DFT results

crystal; space group; system; measured; theory; remark; result
rhombohedral KInC2O6; R-3, no. 148; -; -; TM; -; calculated bandgap energy 3.6 eV
zinc-blende ZnS; F-43m; +4.5% shear strain between [110] and [001]; unstrained ZnS (cubic, F-43m): static permittivity 8.4; PBEsol; -; ε(0) 9
cubic niobium rhodium germanide (NbRhGe); F-43m, no. 216; -; -; PBEsol; doubtful; ε(0) 31
orthorhombic Rb3Br2Cl; Cmcm, no. 63; -; -; r2SCAN; -; ε(0) 5
rhombohedral In2Ga3As3Bi2; R3m, no. 160; on the lattice of In2Ga3As3Sb2; -; PBEsol; -; calculated bandgap energy 0.0 eV
MgGa5; P-62m; -; -; SevenNet-0 (machine-learned potential); -; E_form 0.0 eV/atom
Zn5HgO6; C2/m; -; -; BEEF-vdW; -; mean atomic volume 11 Å³ per atom
rhombohedral barium magnesium thallium chloride (BaMgTl2Cl6); R-3, no. 148; on the lattice of SrMgTl2Cl6; -; PBEsol; -; calculated minimum direct band gap 3.877 eV